BaRh2Zn3 [Cmcm]; r2SCAN; resistivity times mean free path along worst axis: 51.9 ×10⁻¹⁶ Ω m²
Mg2Au2SbAs [Pm]; r2SCAN; electrons per atom (filled shells, Au 5d): 9.7; band centre from the Fermi level (filled shells, Au 5d): -6.02 eV; electrons per atom (filled shells, Sb 5s): 1.8; band centre from the Fermi level (filled shells, Sb 5s): -10.39 eV; electrons per atom (filled shells, Sb 5p): 4.2; band centre from the Fermi level (filled shells, Sb 5p): -4.02 eV
Ti3WCu2 [P4/mmm]; r2SCAN; log moment slope with log volume: 0.69; hydrostatic bulk modulus: 146 GPa
Rb2TlGeBr5 [Cmc21]; r2SCAN+rVV10; electrons per atom (filled shells, Rb 4p): 6.0; band centre from the valence band top (filled shells, Rb 4p): -10.48 eV; electrons per atom (filled shells, Tl 6s): 1.9; band centre from the valence band top (filled shells, Tl 6s): -4.34 eV; electrons per atom (filled shells, Tl 6p): 0.8; electrons per atom (filled shells, Ge 4s): 1.9
Zr2Ti5NbCo2 [P4/mbm]; r2SCAN; reflectance (450 nm): 55 %; reflectance (550 nm): 58 %; reflectance (633 nm): 61 %; reflectance (650 nm): 61 %
Li3NdHo2Se6 [C2/m]; r2SCAN; hole mass (normal to the ab plane): 0.35 m_e; hole mass (along b): 1.9 m_e; hole mass (along a): 1.9 m_e
Fr3CuF6 [P-1]; HSE06; calculated band gap: 4.13 eV
Au3In [I4/mmm]; r2SCAN; states at Fermi level with spin-orbit coupling: 0.30 per eV per atom
CuIr2O6 [P321]; r2SCAN; formation energy: -0.77 eV/atom
BaMnSbF [P4/nmm], 121Sb Mössbauer spectrum; r2SCAN+rVV10; isomer shift against InSb (Sb): 1.42 mm/s; quadrupole coupling (Sb): 1.52 mm/s; field gradient Vzz (Sb): -3.46 ×10²¹ V/m²; field gradient's asymmetry (Sb): 0.00
Cs5KF6 [C2/m]; r2SCAN; electron mass (at 8° from the normal to the bc plane): 0.44 m_e; electron mass (along b): 0.45 m_e; electron mass (at 8° from c): 0.46 m_e
BaZnAsF [P4/nmm]; r2SCAN; elastic constant (C11): 112 GPa; elastic constant (C12): 25.6 GPa; elastic constant (C13): 37.8 GPa; elastic constant (C33): 75.7 GPa; elastic constant (C44): 34.2 GPa; elastic constant (C66): 25.4 GPa
CsAsP2O8 [P-3]; r2SCAN; nearest neighbours (P–O): 1.48 Å; nearest neighbours (As–O): 1.82 Å; nearest neighbours (Cs–O): 3.10 Å
C6H8CaN2O8S2 [P-1]; r2SCAN+rVV10; elastic constant (C44): 29.1 GPa; elastic constant (C55): 10.6 GPa; elastic constant (C66): 8.5 GPa; elastic constant (C14): 5.6 GPa; elastic constant (C15): 2.2 GPa; elastic constant (C16): 1.0 GPa
NaAg2SbCl6 [R3]; r2SCAN+rVV10; electron density of states mass: 2.4 m_e; effective density of conduction states at 300 K: 9.3e+19 per cm³; distance to the next conduction band: 0.25 eV; hole mass: 4.1 m_e; hole density of states mass: 14 m_e; effective density of valence states at 300 K: 1.3e+21 per cm³
RbHgPd2F8 [P-1]; r2SCAN; electron effective mass: 10.00 m_e